Computed values

Formula	Space group	System	experiment	Method	Remark	Result
ZrTiN2	P-6m2	(11-20) surface, 9.1 Å film	-	PET-OMat-S (machine-learned potential)	-	surface energy σ 2.06 J m-2
Pb₂HfSnO₆	Pmm2	-	-	MACE-MPA-0+D3(BJ) (machine-learned potential)	-	mean atomic volume 14.1 Å^3/atom
CoCu₂ (110) surface	I4/mmm	d_slab = 8.7 Å	-	DFT-PBEsol	-	magnetic moment per atom 0.56 μB per atom
wurtzite InN	P6₃mc	substitutional C impurity at the N site (C_N), -1.5% biaxial strain in the (0001) plane, 1/18 doping	-	DFT (LDA)	doubtful: it includes the strain energy of another functional's geometry	substitution energy 3.75 eV
Co3Ag	Pm-3m	-	-	DFT-PBEsol	-	magnetic moment per atom 1.29 μB per atom
CoF₂ (001) surface	P4₂/mnm	d_slab = 8.0 Å	-	DFT-PBEsol	-	surface energy σ 0.78 J m-2
rhombohedral Sb	R-3m	Pb substituting for Sb, 1 in 32	-	DFT-PBEsol	doubtful	average DOS within approximately ±0.4 eV of the Fermi level 0.232 states/eV per atom
ordered BiAsSe₀.₅Te₂.₅	P2/m	-	-	PET-OMAD-S+D3(BJ) (machine-learned potential)	-	isotropic shear modulus μ (Hill approximation) 21.26 GPa; VRH Young's modulus 55.34 GPa; highest Γ-point phonon frequency of the simulation cell 176.9 cm⁻¹; ν (Hill average) 0.302
Mo₁₈B₁₁P	Amm2	-	-	DFT-r2SCAN	-	average DOS within approximately ±0.4 eV of the Fermi level 0.524 states/eV per atom
TaMo	Cmmm	substitutional Mn impurity at the Mo site (Mn_Mo), doped with 25% manganese	-	PW91	-	average DOS within approximately ±0.4 eV of the Fermi level 0.714 states/eV per atom
Al₆As₂PSb₃	Cm	-	-	PBE+D3(BJ)	-	directionally averaged hole effective mass (harmonic mean) 0.214 m0; enthalpy of mixing ΔH_mix from the R3m end members Al₂AsSb and Al₂PSb -0.661 meV/atom
scheelite-type ThGeO₄	-	-	-	DFT-PBEsol	-	calculated energy gap 4.07 eV
BiSb₃Te₆	Pm	two-dimensional (2D) nanosheet, 1 layer thick	-	r2SCAN+rVV10	-	ionization energy 5.17 eV
ScInGa₂O₆	R3	-	-	MS2	doubtful: it includes the strain energy of another functional's geometry	formation energy -2.24 eV per atom
NaPb	P4/mmm	-	NaPb (I41/acd): formation enthalpy = -11 kcal/mol (298 K)	MACE-MPA-0 (machine-learned potential)	-	formation energy -0.14 eV per atom
TaWMo₂	Cmm2	-	-	DFT-PBE	-	mean atomic volume 16.4 Å^3/atom